Simulation summary

| compound | space group | case | functional | result | measured |
|---|---|---|---|---|---|
| Fe2TiO5 | Cmcm | - | DFT (r2SCAN) | density 4.39 g/cm³; energy above competing phases 37 meV/atom; cohesive energy 5.79 eV/atom | density 4.39 g/cm³ (pseudobrookite, calculated from unit cell, X-ray) |
| RuRb2ONI5 | Pnma, no. 62 | V_Ru^× defect | r²SCAN+rVV10 | change of the net moment by a vacancy 0.00 μB | - |